{"compound": "ordered MoTe₀.₇₅S₁.₂₅", "space_group": "Cm, #8", "system": "-1.5% biaxial (100) strain at constant perpendicular cell length", "method": "GLLB-SC", "average electron effective mass [mₑ]": 0.54}
{"compound": "Al₄GaYN₆", "space_group": "Cm, #8", "system": "-0.5% biaxial strain parallel to (001)", "method": "PBE", "length of lattice vector a [Å]": 16.98, "b lattice parameter [Å]": 3.229, "c-axis length [Å]": 5.195, "mass density [g/cm³]": 4.087, "mean NN distance [Å]": 1.924, "shortest bond length from Y to its first coordination sphere [Å]": 2.136}
{"compound": "NbV₃C₄", "space_group": "Cmmm, #65", "method": "r2SCAN", "volume [Å^3/atom]": 9.6}
{"compound": "PbF2", "space_group": "P42/mnm", "method": "PBEsol", "mass density [g/cm³]": 6.689, "mean NN distance [Å]": 2.435, "length of lattice vector a [Å]": 5.594, "c-axis length [Å]": 3.890, "minimum nearest-neighbour distance for Pb [Å]": 2.435, "experiment": "PbF2 (phase not stated): density = 8.24 g/cm³ (298 K)"}